Simulation summary

Within transition-state theory on HSE06-D3(BJ)//r²SCAN+rVV10 with a ωB97M-V cluster correction, the reaction O-H* + AlH3(NEtMe2) → O-AlH2(NEtMe2)* + H2 (first ligand exchange) on OH-terminated α-cristobalite SiO2(101) with 4.9 OH nm⁻² as single silanols (in-plane supercell area of 1.63 nm²) (remark: r2SCAN+rVV10 missed its lab check on barriers) is found to have a log10 surface reaction rate constant (s⁻¹, from the adsorbed state, 100 °C) of 5.2, a log10 surface reaction rate constant (s⁻¹, from the adsorbed state, 200 °C) of 6.7, a log10 surface reaction rate constant (s⁻¹, from the adsorbed state, 300 °C) of 7.6 and a log10 surface reaction rate constant (s⁻¹, from the adsorbed state, 400 °C) of 8.3.
Within transition-state theory on RPBE//r²SCAN+rVV10, the reaction O-H* + O-Ta(NtBu)(NEt2)2* → (O)2Ta(NtBu)(NEt2)* + HNEt2 (later ligand exchange; following O-H* + Ta(NtBu)(NEt2)3 → O-Ta(NtBu)(NEt2)2* + HNEt2; the grafted Ta is bonded to one O of the surface) on amorphous Ta2O5 with 4.7 OH per nm² (1.27 nm² cell) (remark: r2SCAN+rVV10 missed its lab check on barriers; may be largely strain; one patch of a glass that a learned potential made; other bonds change too; the starting surface has a lower form) is found to have a log10 k (k in s⁻¹) at 100 °C of 6.7, a log10 k (k in s⁻¹) at 200 °C of 7.9, a log10 k (k in s⁻¹) at 300 °C of 8.7 and a log10 k (k in s⁻¹) at 400 °C of 9.3.
The etch step *OH + *OH → *O + H2O(g) (H2O forming from OH and a neighbouring OH; once the site has reacted with 2 HBr) on pristine NiO(100) surface (surface area of 1.38 nm² per cell) was studied in transition-state theory on RPBE//r²SCAN+rVV10 (remark: not checked against measurements; no Hubbard U; the initial surface may have a lower form), where its log10 k for crossing the barrier at 25 °C (k in s⁻¹) equals -0.9, its log10 k for crossing the barrier at 250 °C (k in s⁻¹) equals 5.2 and its log10 k for crossing the barrier at 600 °C (k in s⁻¹) equals 8.4.
The reaction PH2C(CH3)3(g) → PHC(CH3)3* + H* (dissociative adsorption; PHC(CH3)3 goes to the In atom and H to the Sb atom) at two bonded surface atoms (bare In and bare Sb) on clean InSb(110) (1.80 nm² cell) was studied in transition-state theory on ωB97M-V//r²SCAN+rVV10 (remark: r2SCAN+rVV10 missed its lab check on barriers), where its log10 k_ads→TS (k in s⁻¹) at 300 °C equals -2.8, its log10 k_ads→TS (k in s⁻¹) at 400 °C equals -0.4 and its log10 k_ads→TS (k in s⁻¹) at 500 °C equals 1.3.
Within transition-state theory on HSE06-D3(BJ)//r²SCAN+rVV10 with a ωB97M-V cluster correction, the etch step (*Ge)2(*GeH)Si(OH) + H2O(g) + H2O(g) → (*Ge)2Si(OH)2 + *GeH2 + H2O(g) (H2O breaking the Si-Ge dimer bond, with a second H2O as the proton's relay) on Si0.5Ge0.5(100) surface with OH on the Si atom and H on the Ge atom of every dimer, on alternating sides of the dimer row (central Si with r(Si–O) = 1.66 Å and r(Si–Ge) = 2.39, 2.39, 2.46 Å before reaction, scissile bond 2.46 Å, A_cell = 1.22 nm²) (remark: r2SCAN+rVV10 missed its lab check on barriers; a higher saddle may lie on the way; one random arrangement of the alloy) is found to have a log10 of the elementary-step rate constant in s⁻¹ from the adsorbed state at T = 25 °C of -6.8, a log10 of the elementary-step rate constant in s⁻¹ from the adsorbed state at T = 250 °C of 0.6 and a log10 of the elementary-step rate constant in s⁻¹ from the adsorbed state at T = 600 °C of 4.5.
The ligand transfer F* + SiBr(CH3)3 → Br* + SiF(CH3)3, which hands Br to a top Li atom (originally bonded to 5 F) on LiF surface with (100) orientation (surface area of 1.18 nm² per cell) was studied in transition-state theory on r²SCAN+rVV10 (remark: this method missed its lab check on barriers; the products lie above the transition state), where its log10 k_ads→TS (s⁻¹) at 150 °C, adsorbed state as reactant equals -2.9, its log10 k_ads→TS (s⁻¹) at 250 °C, adsorbed state as reactant equals 0.0 and its log10 k_ads→TS (s⁻¹) at 350 °C, adsorbed state as reactant equals 2.0.
The reaction Ge-H* + TiCl4 → Ge-TiCl3* + HCl (ligand exchange on a hydrogen-ended surface) on H-capped Ge(111) surface, one H per top-layer Ge atom (A = 1.25 nm² per surface cell) was studied in transition-state theory on rev-vdW-DF2//r²SCAN+rVV10 (remark: not checked against measurements), where its log10 k_ads→TS (k in s⁻¹) at 300 °C equals -0.8 and its log10 k_ads→TS (k in s⁻¹) at 400 °C equals 1.2.
Within transition-state theory on HSE06-D3(BJ)//r²SCAN+rVV10, the etch step (*N)2(*NH)SiF + HF(g) + H2O(g) → (*N)2SiF2···*NH2 + H2O(g) (HF adding across the Si-N back bond (to *NH), with H2O as the proton's relay) on β-Si3N4(0001) terminated with 6.0 NH2/nm² and 6.0 NH/nm² (surface area of 1.50 nm² per cell) (remark: r2SCAN+rVV10 missed its lab check on barriers; a lower path may exist) is found to have a log10 k_ads→TS (s⁻¹) at 25 °C, adsorbed state as reactant of -12.4, a log10 k_ads→TS (s⁻¹) at 250 °C, adsorbed state as reactant of -1.8 and a log10 k_ads→TS (s⁻¹) at 600 °C, adsorbed state as reactant of 3.9.